{"formula": "gas-phase reaction AlCl3(SMe2) → AlCl3 + Me2S", "xc": "PBE0-D3(BJ)", "Al-S bond distance to the departing ligand in the reactant complex [Å]": 2.384, "total WMBO to the leaving ligand": 0.52, "relaxed force constant of the breaking bond [N/m]": 99, "net Bader charge on the leaving group in the reactant [e]": 0.05, "electronic dissociation energy to unrelaxed fragments [kJ mol⁻¹]": 168}